{"formula": "Sn₂P₃O₁₀", "sg": "P2₁/m", "case": "Sn-119 Moessbauer spectrometry", "xc": "r2SCAN", "δIS (Sn, rel. to CaSnO₃ or SnO₂) [mm/s]": 2.49, "quadrupole splitting ΔEQ of Sn [mm/s]": 1.34, "principal component of the electric field gradient at the tin site [×10²¹ V/m²]": -15.7, "asymmetry parameter of the electric field gradient at Sn": 0.43}
{"formula": "Pd₂ZrSn", "sg": "P6₃/mmc", "case": "Sn-119 Moessbauer spectrometry", "xc": "r2SCAN", "δIS (Sn, rel. to CaSnO₃ or SnO₂) [mm/s]": 1.50, "quadrupole splitting ΔEQ of Sn [mm/s]": -1.51, "principal component of the electric field gradient at the tin site [×10²¹ V/m²]": 18.2, "asymmetry parameter of the electric field gradient at Sn": 0.00}
{"formula": "BaSnV₂O₈", "sg": "C2/m", "case": "Sn-119 Moessbauer spectrometry", "xc": "r2SCAN", "δIS (Sn, rel. to CaSnO₃ or SnO₂) [mm/s]": -0.03, "quadrupole splitting ΔEQ of Sn [mm/s]": 0.19, "principal component of the electric field gradient at the tin site [×10²¹ V/m²]": -2.04, "asymmetry parameter of the electric field gradient at Sn": 0.94}
{"formula": "Ca₂Au₅Sn", "sg": "I4mm", "case": "Sn-119 Moessbauer spectrometry", "xc": "r2SCAN", "δIS (Sn, rel. to CaSnO₃ or SnO₂) [mm/s]": 2.15, "quadrupole splitting ΔEQ of Sn [mm/s]": -0.27, "principal component of the electric field gradient at the tin site [×10²¹ V/m²]": 3.27, "asymmetry parameter of the electric field gradient at Sn": 0.00}
{"formula": "Tl₂SnBr₆", "sg": "I4/m", "case": "Sn-119 Moessbauer spectrometry", "xc": "r²SCAN+rVV10", "δIS (Sn, rel. to CaSnO₃ or SnO₂) [mm/s]": 1.05, "quadrupole splitting ΔEQ of Sn [mm/s]": -0.16, "principal component of the electric field gradient at the tin site [×10²¹ V/m²]": 1.96, "asymmetry parameter of the electric field gradient at Sn": 0.00}
{"formula": "Fe₃SnGe", "sg": "R3̄m", "case": "Sn-119 Moessbauer spectrometry", "xc": "r2SCAN", "δIS (Sn, rel. to CaSnO₃ or SnO₂) [mm/s]": 1.78, "quadrupole splitting ΔEQ of Sn [mm/s]": 1.56, "principal component of the electric field gradient at the tin site [×10²¹ V/m²]": -18.9, "asymmetry parameter of the electric field gradient at Sn": 0.00}
{"formula": "tetragonal K₂SnCl₆", "case": "Sn-119 Moessbauer spectrometry", "xc": "r²SCAN+rVV10", "δIS (Sn, rel. to CaSnO₃ or SnO₂) [mm/s]": 0.66, "quadrupole splitting ΔEQ of Sn [mm/s]": -0.13, "principal component of the electric field gradient at the tin site [×10²¹ V/m²]": 1.61, "asymmetry parameter of the electric field gradient at Sn": 0.00}
{"formula": "C₁₈H₄₈GeSi₃Sn", "sg": "R3", "case": "Sn-119 Moessbauer spectrometry", "xc": "r²SCAN+rVV10", "δIS (Sn, rel. to CaSnO₃ or SnO₂) [mm/s]": 1.53, "quadrupole splitting ΔEQ of Sn [mm/s]": -0.47, "principal component of the electric field gradient at the tin site [×10²¹ V/m²]": 5.69, "asymmetry parameter of the electric field gradient at Sn": 0.00}